First-principles data

Fe₄Ni in #87 | SevenNet-l3i5 (machine-learned potential) | lowest zone-centre optic mode frequency (negative when imaginary) 119.8 1/cm